Calculated properties

| formula | system | method | remark | result |
|---|---|---|---|---|
| MoO2I2(ads) → MoO2I(ads) + I(ads) on Mo(321) at a NH precoverage of 12.6 nm⁻² | in-plane cell area 1.11 nm² | r2SCAN+rVV10//rev-vdW-DF2 | the same calculation in rev-vdW-DF2 missed its lab check on clean surfaces' barriers | transition-state energy relative to the gas-phase reactant -4.13 eV; TS energy shift, covered minus clean surface, gas-referenced 3.51 eV |
| reaction Ni(iPr-amd)2* → Ni(CH3CH(CH3)NC(CH2)NCH(CH3)CH3)(iPr-amd)* + H* on Ni/Si-terminated NiSi(111) precovered with 3.9 Cl per nm² | 1.54 nm² cell, iPr-amd: N,N'-diisopropylacetamidinate | rev-vdW-DF2 | this method missed its lab check on clean surfaces' barriers; the saddle has no imaginary mode on a rigid slab; the surface itself rearranges; the layer rearranges into a higher form than its reference, and a lower one may exist; the search may have missed a lower arrangement of the layer | transition-state energy relative to the gas-phase reactant -0.81 eV |
| surface reaction MoO2Br2_ad → MoO2Br_ad + Br_ad on Si-terminated MoSi2(112) (tetragonal phase) in the presence of 7.3 coadsorbed H per nm² | in-plane cell area 1.24 nm² | rev-vdW-DF2 | this method missed its lab check on clean surfaces' barriers; the saddle has no imaginary mode on a rigid slab; the surface itself rearranges; the layer rearranges into a higher form than its reference, and a lower one may exist | transition-state energy relative to the gas-phase reactant -2.06 eV; TS energy shift, covered minus clean surface, gas-referenced 0.87 eV |
| the reaction Si3H8* → SiH3SiHSiH3* + H* on Si-terminated NiSi2(111) precovered with 7.8 CO per nm² | 1.15 nm² cell | RPBE//rev-vdW-DF2 | the layer has a lower arrangement that the search missed; counts from the reactant's rearranged layer; the top may be too high, as its layer is in a higher form than the reactant's; the layer is metastable | transition-state energy relative to the gas-phase reactant 1.68 eV; TS energy shift, covered minus clean surface, gas-referenced 0.78 eV |
| reaction Ir(MeCp)(chd)* → Ir(cyclo[C(CH2)CHCHCHCH])(chd)* + H* on Ir(211) precovered with 1.6 (MeCp) per nm² | 1.82 nm² cell, chd: 1,3-cyclohexadiene | RPBE//rev-vdW-DF2 | - | transition-state energy relative to the gas-phase reactant 1.12 eV; TS energy shift, covered minus clean surface, gas-referenced 1.57 eV |
| Rh(Me-amd)(CO)2(ads) → Rh(CH3NC(CH3)NCH2)(CO)2(ads) + H(ads) on the Rh(111) surface precovered with 5.1 C2H5 per nm² | 1.57 nm² cell, Me-amd: N,N'-dimethylacetamidinate | r2SCAN+rVV10//rev-vdW-DF2 | the same calculation in rev-vdW-DF2 missed its lab check on clean surfaces' barriers; any barrier to entering the layer is left out; the slab's lower magnetic state isn't used | transition-state energy relative to the gas-phase reactant -1.18 eV |
| CH3CH(CH3)OH(ads) → CH3C(CH3)OH(ads) + H(ads) on Ru(0001) at a CH2CHCHCH2 precoverage of 2.0 nm⁻² | in-plane cell area 1.02 nm² | rev-vdW-DF2 | this method missed its lab check on clean surfaces' barriers; any barrier to entering the layer is left out | transition-state energy relative to the gas-phase reactant 0.23 eV |
| Cl loss from MoO2Cl2* to give MoO2Cl* and Cl* on the Si-terminated (110) facet of Mo3Si already carrying 14.8 H adatoms per nm² | in-plane cell area 1.35 nm² | rev-vdW-DF2 | this method missed its lab check on clean surfaces' barriers; the layer rearranges into a higher form than its reference, and a lower one may exist | transition-state energy relative to the gas-phase reactant -1.86 eV; TS energy shift, covered minus clean surface, gas-referenced 0.81 eV |
| reaction Rh(CH2CHCH2)(CO)2* → Rh(CO)2* + CH2CHCH2* on Si-terminated MnP-type RhSi(011) (axes b < a < c) precovered with 3.8 CH2CHCH2 per nm² | in-plane cell area 1.58 nm² | RPBE//rev-vdW-DF2 | the layer has a lower arrangement that the search missed; the saddle has no imaginary mode on a rigid slab; the surface itself rearranges; any barrier to entering the layer is left out | transition-state energy relative to the gas-phase reactant 1.13 eV |
| the reaction Co(acac)2* → Co(acac)* + acac* on Si-terminated CoSi2(111) precovered with 2.7 acac per nm² | 1.49 nm² cell, acac: acetylacetonate | optB88-vdW//rev-vdW-DF2 | the same calculation in rev-vdW-DF2 missed its lab check on clean surfaces' barriers; the barrier may be far too high, as the path may not begin at the reactant's lowest pose; the layer rearranges into a higher form than its reference, and a lower one may exist; the search may have missed a lower arrangement of the layer | transition-state energy relative to the gas-phase reactant 0.55 eV |
| dissociation of adsorbed SiH3N(CH3)2 into adsorbed N(CH3)2 and SiH3 on Si-terminated NbSi2(10-12) with 16.3 preadsorbed F atoms per nm² | in-plane cell area 1.53 nm² | r2SCAN+rVV10//rev-vdW-DF2 | the same calculation in rev-vdW-DF2 missed its lab check on clean surfaces' barriers; the layer has a lower arrangement that the search missed; a structure isn't fully relaxed; the surface itself rearranges; the layer rearranges into a higher form than its reference, and a lower one may exist; may include a further rebuilding of the surface; the barrier may be too low, as DFT didn't follow the whole path | transition-state energy relative to the gas-phase reactant 1.53 eV |
| adsorbed SiH3N(CH3)2 → adsorbed SiH2N(CH3)2 + adsorbed H on Co/Si-terminated CoSi(100) bearing 0.6 iPr-dad ligands per nm² | 1.56 nm² cell, iPr-dad: 1,4-diisopropyl-1,4-diazabutadiene | RPBE//rev-vdW-DF2 | the top lies below the separated reactants or products | transition-state energy relative to the gas-phase reactant -0.65 eV |
| the reaction AlCl3* → AlCl2* + Cl* on Al-terminated RuAl(100) precovered with 2.5 acac per nm² | 1.61 nm² cell, acac: acetylacetonate | rev-vdW-DF2 | this method missed its lab check on clean surfaces' barriers; the saddle has no imaginary mode on a rigid slab; any barrier to entering the layer is left out | transition-state energy relative to the gas-phase reactant -1.98 eV |
| reaction Cu(P(CH3)3)(Cp)* → Cu(cyclo[CCHCHCHCH])(P(CH3)3)* + H* on Al-terminated θ-CuAl2(001) precovered with 21.9 Cu per nm² | in-plane cell area 1.83 nm² | rev-vdW-DF2 | this method missed its lab check on clean surfaces' barriers; the layer has a lower arrangement that the search missed; the surface itself rearranges; the layer is metastable | transition-state energy relative to the gas-phase reactant -1.32 eV; TS energy shift, covered minus clean surface, gas-referenced -0.60 eV |
| reaction Zr(N(CH3)2)3(Cp)* → Zr(N(CH3)2)2(Cp)* + N(CH3)2* on Si-terminated ZrSi2(021) (axes c < a < b) | - | RPBE//rev-vdW-DF2 | - | transition-state energy relative to the gas-phase reactant 0.96 eV |
| reaction PtCl2(CO)2* → PtCl2(CO)* + CO* on Si-terminated PtSi(011) (axes b < a < c) precovered with 17.7 Pt per nm² | in-plane cell area 1.58 nm² | RPBE//rev-vdW-DF2 | the surface itself rearranges | transition-state energy relative to the gas-phase reactant -1.16 eV |
| reaction Al(EtCp)Cl2* → AlCl2* + (EtCp)* on Al-terminated NiAl(100) | - | RPBE//rev-vdW-DF2 | - | transition-state energy relative to the gas-phase reactant -1.59 eV |
| the reaction Al(dmap)(CH3)2* → Al(CH3)2* + dmap* on Ni(111) | dmap: 1-dimethylamino-2-propoxide | RPBE//rev-vdW-DF2 | only an estimate, as no saddle converged; further bonds break past the saddle | transition-state energy relative to the gas-phase reactant 2.09 eV |
| reaction Ti(N(CH3)2)3(Cp)* → Ti(CH3NCH2)(N(CH3)2)2(Cp)* + H* on Si-terminated C54-TiSi2(111) precovered with 4.4 I per nm² | in-plane cell area 1.82 nm² | RPBE//rev-vdW-DF2 | - | transition-state energy relative to the gas-phase reactant 2.01 eV |
| the reaction Ni(CH2CHCH2)(Cp)* → Ni(cyclo[CCHCHCHCH])(CH2CHCH2)* + H* on Ni-terminated δ-Ni2Si(100) (axes b < a < c) precovered with 7.6 H per nm² | 1.05 nm² cell | r2SCAN+rVV10//rev-vdW-DF2 | the same calculation in rev-vdW-DF2 missed its lab check on clean surfaces' barriers; the layer rearranges into a higher form than its reference, and a lower one may exist; DFT didn't follow the whole path | transition-state energy relative to the gas-phase reactant -0.98 eV |
| reaction Al(iPr-amd)Cl2* → Al(iPr-amd)Cl* + Cl* on Al/Cu-terminated η2-CuAl(001) (axes b < c < a) | iPr-amd: N,N'-diisopropylacetamidinate | RPBE//rev-vdW-DF2 | the top lies below the separated reactants or products | transition-state energy relative to the gas-phase reactant 0.25 eV |
| TiF4* → TiF3* + F* elementary reaction on Al-terminated Al3Ti ((110) facet) with an F precoverage of 15.0 per nm² | in-plane cell area 1.4 nm² | rev-vdW-DF2 | this method missed its lab check on clean surfaces' barriers; the layer has a lower arrangement that the search missed; the surface itself rearranges; the layer rearranges into a higher form than its reference, and a lower one may exist; may include a further rebuilding of the surface; a lower path, on which other bonds change too, may exist; only an estimate, as no saddle converged | transition-state energy relative to the gas-phase reactant 2.24 eV |
| surface reaction SiH2Cl2_ad → SiH2Cl_ad + Cl_ad on Si-terminated WSi2(112) (tetragonal phase) in the presence of 12.9 coadsorbed O per nm² | in-plane cell area 1.24 nm² | optB88-vdW//rev-vdW-DF2 | the same calculation in rev-vdW-DF2 missed its lab check on clean surfaces' barriers; the barrier may be too high, as the path starts above the reactants' lowest state; the surface itself rearranges; the layer rearranges into a higher form than its reference, and a lower one may exist; may include a further rebuilding of the surface | transition-state energy relative to the gas-phase reactant 2.06 eV |